Calculated properties

compound, case, theory, electron affinity [eV]
SrGe₂I₆, free-standing 2D crystal, DFT-r2SCAN, 3.57